r2SCAN run on NbTc (Pm-3m) finished: phonon-limited resistivity at 300 K along the most conductive direction (r2SCAN) = 4.25 uOhm cm, r2SCAN electrical resistivity anisotropy ratio (max/min) = 1, Ziman resistivity ρe-ph at T = 77 K = 0.45 uOhm cm, r2SCAN relative temperature coefficient of the electron-phonon resistivity, d(ln ρ)/dT, at 300 K = 0.38 % per K, electron transport lifetime τtr at 300 K (Drude model, r2SCAN) = 32.3 fs, intraband plasma energy at the r2SCAN level = 5.97 eV
r2SCAN run on GeMoO4 (No. 88) finished: maximum eigenvalue of the hole effective-mass tensor = 4.46 m₀, splitting between the top two valence bands at the VBM = 0.54 eV, minimum energy separation to the next conduction band for states near the CBM = 0.49 eV, smallest energy separation to the next band among states near the valence band maximum = 0.14 eV